Calculated properties

## BiSb<sub>3</sub>Te<sub>6</sub> [Pm, #6], sheet, 1-layer
MACE-MPA-0+D3(BJ) (machine-learned potential) results
energy of formation: -0.1 eV per atom

## NiClI [R3m, #160], sheet, 1-layer
HSE06 results
net moment: 0.7 μB per atom

## HfZrTiWSi<sub>8</sub> [P2, #3]
PET-MAD-S 1.6 (machine-learned potential) results
shear modulus (Hill average): 104.8 GPa
Young's modulus (Hill average): 252.2 GPa
highest zone-centre vibration of the computed cell: 416.8 cm⁻¹
energy of mixing from Hf2TiWSi8 and Zr2TiWSi8 in the C222 structure: 0.134 meV/atom

## yttrium scandium indium nitride (YSc<sub>2</sub>InN<sub>4</sub>) [I-4m2, #119], (100)-oriented surface, 4.6 Å thick film
PBE results
ionization potential: 3.6 eV

## MoReS<sub>3</sub>Se [P3m1, #156]
r2SCAN+D3(BJ)-ATM+SOC results
remark: doubtful: the cell's symmetry or starting geometry may have kept it from a lower structure
density of states within about 0.4 eV of the Fermi level: 0.361 states/eV per atom

## indium gallium aluminum phosphide (In<sub>2</sub>GaAlP<sub>4</sub>) [P-42m, #111], neutral V<sub>Ga</sub> center, relative to the pure elements, supercell of 32 atoms
MACE-MPA-0 (machine-learned potential) results
defect formation energy: 3.1 eV

## copper indium aluminum oxide (Cu<sub>2</sub>InAlO<sub>4</sub>) [C2/m, #12], (010)-oriented surface, 6.2 Å thick film
PBE results
mean distance to the nearest neighbour: 1.885 Å
distance between the film's outermost nuclei: 4.812 Å
shortest distance between two atoms: 1.781 Å

## GeSiO<sub>3</sub> [R-3, #148], sheet, 1-layer
HSE06@PBE results
electron affinity: 1.2 eV

## Fe<sub>2</sub>Ni<sub>3</sub> intermetallic [C2/m, #12], (100)-oriented surface, 7.2 Å thick film
PBEsol results
work function: 4.4 eV

## wurtzite gallium monophosphide (11-20) [P6<sub>3</sub>mc, #186], 7.7 Å thick film
HSE06@PBE results
ionization potential: 6.0 eV
experimental value: GaP (F-43m): ionisation energy 6 eV (approximate)

## AgCu<sub>2</sub>Sn intermetallic [Amm2, #38], As<sub>Sn</sub> center (site 2 of 2), with 12.5% arsenic
PBEsol results
density of states within about 0.4 eV of the Fermi level: 0.276 states/eV per atom

## tetragonal rutile tin(IV) oxide (100), 11.9 Å thick film
LDA results
electron affinity: 6.9 eV
experimental value: SnO2 (P42/mnm): electron affinity 4.8 eV

## potassium tantalum niobium oxide (K<sub>3</sub>TaNb<sub>2</sub>O<sub>9</sub>) [Amm2, #38], neutral V<sub>K</sub> center (site 2 of 2), 30-atom simulation cell
PBEsol results
remark: doubtful
net spin moment of the cell: 0.281 μB
largest spin moment on one atom: 0.025 μB

## bismuth selenide (Bi<sub>2</sub>Se) [P-3m1, #164], Te<sub>Se</sub> center (6-fold site), site fraction 1/12
PBEsol results
density of states within about 0.4 eV of the Fermi level: 0.534 states/eV per atom

## Co5Ge2Si3 [C2/m], (100) surface, 6.0 Å film
PET-OMat-S (machine-learned potential) results
surface energy: 0.5 J/m²

## C11b tungsten silicide, Sn<sub>Si</sub> center, site fraction 1/18
PBEsol results
density of states within about 0.4 eV of the Fermi level: 0.139 states/eV per atom